* diamond cubic Si in Fd-3m, N on Si's site next to S on Si's site, charge 0, C3v symmetry, local vibrational mode: the only one, 2-fold degenerate: PBEsol at r2SCAN's lattice harmonic vibrational frequency (64-site supercell, single k-point) 670 cm⁻¹
* clean Cu<sub>2</sub>O(111) surface, ordered monolayer of the phosphonic acid C11H23O3P (R-PO(OH)2 → RPO3H* + H*, R = undec-10-enyl, H* on a surface anion), surface density 3.23 molecules per nm², 1 in each cell: BEEF-vdW on rev-vdW-DF2 geometries (remark: this kind of calculation missed its lab check; such changes were mostly too negative; a non-stoichiometric surface may be more stable; includes a rearrangement of the surface) coating-induced vacuum level shift without band bending -0.56 eV
* Rh (single atom) / free-standing pristine 1L 1T-PtS<sub>2</sub>, relaxed adsorption geometry: r2SCAN+rVV10 (remark: this method missed its lab check) out-of-plane distance from the center plane of the sheet 2.61 Å
* CH3C(O)NC adsorbed on Rh(111): rev-vdW-DF2 (remark: this method missed its lab check) formation energy referenced to gas-phase CH<sub>4</sub>, NH<sub>3</sub>, H<sub>2</sub>O and H<sub>2</sub> 3.27 eV